Calculated properties

1. Ti3VC4 (Cmmm): DFT-r2SCAN elastic constant (C44) 200 GPa, elastic constant (C55) 216 GPa, elastic constant (C66) 201 GPa
2. ScCo6Ge4 (P-6m2): DFT-r2SCAN elastic constant (C11) 259 GPa, elastic constant (C12) 122 GPa, elastic constant (C13) 107 GPa, elastic constant (C33) 218 GPa, elastic constant (C44) 91.2 GPa
3. Sr2GeO4 (Fddd): DFT-r2SCAN elastic constant (C11) 152 GPa, elastic constant (C12) 49.2 GPa, elastic constant (C13) 62.8 GPa, elastic constant (C22) 134 GPa, elastic constant (C23) 41.8 GPa, elastic constant (C33) 198 GPa
4. NiPtSb4 (P2/m): DFT-r2SCAN elastic constant (C44) 40.5 GPa, elastic constant (C55) 72.8 GPa, elastic constant (C66) 60.2 GPa, elastic constant (C15) 1.2 GPa, elastic constant (C25) 4.8 GPa, elastic constant (C35) -2.8 GPa
5. HgAsP (C2): r2SCAN+rVV10 elastic constant (C46) 0.6 GPa
6. C10H16O4S2 (P-1): r2SCAN+rVV10 elastic constant (C11) 22.4 GPa, elastic constant (C12) 10.7 GPa, elastic constant (C13) 16.3 GPa, elastic constant (C22) 19.8 GPa, elastic constant (C23) 10.5 GPa, elastic constant (C33) 36.4 GPa
7. C24H30Fe4O14 (P-1): r2SCAN+rVV10 elastic constant (C11) 59.2 GPa, elastic constant (C12) 12.4 GPa, elastic constant (C13) 20.1 GPa, elastic constant (C22) 55.1 GPa, elastic constant (C23) 19.4 GPa, elastic constant (C33) 64.9 GPa
8. Sr2Pt3ZnSi4 (P-4m2): DFT-r2SCAN elastic constant (C11) 190 GPa, elastic constant (C12) 61.1 GPa, elastic constant (C13) 91.5 GPa, elastic constant (C33) 185 GPa, elastic constant (C44) 61.4 GPa, elastic constant (C66) 31.6 GPa
9. C4H6N2O7SSr (P-1): r2SCAN+rVV10 elastic constant (C24) -3.2 GPa, elastic constant (C25) 1.8 GPa, elastic constant (C26) -6.3 GPa, elastic constant (C34) -6.3 GPa, elastic constant (C35) 5.1 GPa, elastic constant (C36) 0.4 GPa
10. Fe3Rh2Pt (P4/mmm): DFT-r2SCAN elastic constant (C11) 348 GPa, elastic constant (C12) 86.4 GPa, elastic constant (C13) 196 GPa, elastic constant (C33) 283 GPa, elastic constant (C44) 136 GPa, elastic constant (C66) 81.4 GPa
11. BaIrZn3 (Pm-3m): DFT-r2SCAN elastic constant (C11) 183 GPa, elastic constant (C12) 23.0 GPa, elastic constant (C44) 10.6 GPa
12. Ti3In5 (Pmmm): DFT-r2SCAN elastic constant (C44) 54.5 GPa, elastic constant (C55) 54.5 GPa, elastic constant (C66) 62.6 GPa